Calculated properties

When a (100)-oriented surface of Fe2LuSi2 [I4/mmm] (thickness t = 7.7 Å) is calculated with DFT-PBEsol, the surface energy is 2.58 J/m2.
We ran DFT-HSE06 on a (001)-oriented surface of SnSr2S3 [C2/c] (thickness t = 11.9 Å) (remark: doubtful: it includes the strain energy of another functional's geometry) and found that its surface energy is 0.40 J/m2.
We ran DFT (LDA) on the (010) surface of InAl3P4 [Cm] (5.9 Å film) (remark: doubtful: it includes the strain energy of another functional's geometry) and found that its surface energy is 0.97 J/m2.
We ran DFT-PBEsol on a (100)-oriented surface of ZrScS [P4/nmm] (thickness t = 9.0 Å) and found that its surface energy is 1.50 J/m2.
We ran DFT-r2SCAN on the (11-20) surface of GeSi8C [R3m] (5.6 Å film) (remark: doubtful: it includes the strain energy of another functional's geometry) and found that its surface energy is 1.18 J/m2.
When a (311)-oriented surface of WTa [Fd-3m] (thickness t = 3.9 Å) is calculated with DFT-r2SCAN, the surface energy is 3.40 J/m2.
We ran PET-OMat-S (machine-learned potential) on a (110)-oriented surface of Ir2HfMg [Fm-3m] (thickness t = 6.7 Å) and found that its surface energy is 1.89 J/m2.
We ran DFT-PBEsol on the (10-10) surface of GaAl5 [P-3m1] (9.9 Å film) and found that its surface energy is 1.03 J/m2.
We ran DFT (LDA) on a (10-10)-oriented surface of BiNa2Cs [P-3m1] (thickness t = 9.7 Å) (remark: doubtful: it includes the strain energy of another functional's geometry) and found that its surface energy is 0.35 J/m2.
When a (001)-oriented surface of Nb2O2F3 [C2/c] (thickness t = 10.7 Å) is calculated with SOGGA (remark: doubtful: it includes the strain energy of another functional's geometry), the surface energy is 0.95 J/m2.
When a (110)-oriented surface of CsClF [I4/mmm] (thickness t = 12.0 Å) is calculated with DFT-r2SCAN, the surface energy is 0.12 J/m2.
When a (101)-oriented surface of ZnAg4Sc5 [P4/mmm] (thickness t = 13.2 Å) is calculated with r2SCAN+D3(BJ)-ATM, the surface energy is 1.69 J/m2.